Simulation summary

silicon (Si), substitutional Zn atom adjacent to a substitutional Sb atom (Zn_Si–Sb_Si), charge 0, spin 1/2, about Cs symmetry, nucleus: Si with 4 Si at 2.36 to 2.37 Å, 2.36 Å from the atom with the most spin, mean of 2 alike by HSE06 hybrid DFT (remark: probably depends on the cell's size) => spin density integrated over the atom's Voronoi cell 0.036 electrons, s-projected spin magnetization within the atom's PAW sphere 0.001 electrons, integrated p spin density inside the atomic PAW sphere 0.013 electrons, integrated d spin density inside the atomic PAW sphere 0.003 electrons